We ran hybrid DFT (HSE06) on the InAlAsSb(100) surface (space group #31) (10.8-Å-thick slab) and found that its surface energy is 0.5 J/m². When the Sc5RuAl4(110) surface (space group #123) (4.7-Å-thick slab) is calculated with SevenNet-0 (machine-learned potential), the surface energy is 1.3 J/m². We ran hybrid DFT (HSE06) on the Cd2ZnS2Te(100) surface (space group #44) (8.3-Å-thick slab) and found that its surface energy is 0.3 J/m². We ran WC on the Ca4Ga2Al(0001) surface (space group #166) (16.7-Å-thick slab) (remark: doubtful: it includes the strain energy of another functional's geometry) and found that its surface energy is 0.6 J/m². We ran DFT (r2SCAN) on the Cd5S4Se(100) surface (space group #82) (18.6-Å-thick slab) and found that its surface energy is 0.8 J/m². When the (100) surface of Co3Ni2O8 (space group C2/m) (13.3 Å film) is calculated with r²SCAN+rVV10 (remark: doubtful: it includes the strain energy of another functional's geometry), the surface energy is 1.2 J/m². We ran PET-OMat-S (machine-learned potential) on the PrAsTe(010) surface (space group #62) (4.1-Å-thick slab) and found that its surface energy is 0.7 J/m². When the LaPdGaAl2(100) surface (space group #44) (8.6-Å-thick slab) is calculated with PET-MAD-S 1.6 (machine-learned potential), the surface energy is 1.3 J/m². When the (10-11) surface of VMo6 (space group R-3m) (11.2 Å film) is calculated with DFT (r2SCAN), the surface energy is 3.3 J/m². We ran DFT-PBEsol on the (110) surface of Mg2Pd2In3 (space group C2/m) (7.8 Å film) (remark: doubtful: the cells may differ in a second way, such as a distortion that only some of them made, so their differences needn't come from the stated change) and found that its surface energy is 0.8 J/m². When the ZrPdIn2(010) surface (space group #63) (10.4-Å-thick slab) is calculated with MS1 (remark: doubtful: it includes the strain energy of another functional's geometry), the surface energy is 1.2 J/m². When the KBiTe2(10-10) surface (space group #166) (6.5-Å-thick slab) is calculated with PBEsol+D3(BJ) (remark: doubtful: it includes the strain energy of another functional's geometry), the surface energy is 0.7 J/m². When the Ti4CO(110) surface (space group #109) (9.9-Å-thick slab) is calculated with DFT (r2SCAN), the surface energy is 2.9 J/m². When the CoCu2(111) surface (space group #225) (15.6-Å-thick slab) is calculated with MACE-MPA-0 (machine-learned potential), the surface energy is 0.9 J/m². We ran WC on the Nb2Rh2InSb(110) surface (space group #122) (4.3-Å-thick slab) (remark: doubtful: it includes the strain energy of another functional's geometry) and found that its surface energy is 1.9 J/m². We ran DFT-PBEsol on the (0001) surface of Ba3Sr3Ca (space group P63/m) (6.9 Å film) and found that its surface energy is 0.4 J/m². When the (001) surface of Ta2NbC3 (space group Cmcm) (6.7 Å film) is calculated with DFT (LDA) (remark: doubtful: it includes the strain energy of another functional's geometry), the surface energy is 2.1 J/m². We ran MACE-MPA-0 (machine-learned potential) on the (100) surface of NiZrGeAs (space group P4/nmm) (3.7 Å film) and found that its surface energy is 1.2 J/m². We ran DFT (r2SCAN) on the ScTi2Zn6(10-10) surface (space group #191) (6.4-Å-thick slab) and found that its surface energy is 1.8 J/m². We ran DFT-PBEsol on the Ti2NiZn5(100) surface (space group #139) (3.8-Å-thick slab) and found that its surface energy is 1.6 J/m². We ran MS-B86bl on the CaY4Rh5(101) surface (space group #123) (10.0-Å-thick slab) (remark: doubtful: it includes the strain energy of another functional's geometry) and found that its surface energy is 1.7 J/m². In experiments on Cu0.8Au0.2 (alloy), the mean surface energy is 1.16 J/m² (1123 K). When the AuCu4(110) surface (space group #139) (3.8-Å-thick slab) is calculated with DFT (LDA) (remark: doubtful: it includes the strain energy of another functional's geometry), the surface energy is 1.8 J/m². When the Ag2HgI4(101) surface (space group #121) (22.6-Å-thick slab) is calculated with GAM (remark: doubtful: it includes the strain energy of another functional's geometry), the surface energy is 0.1 J/m². We ran rigid-ion Morse (force field) on the (10-10) surface of SrCa2O3 (space group P-3m1) (9.0 Å film) and found that its surface energy is 2.0 J/m².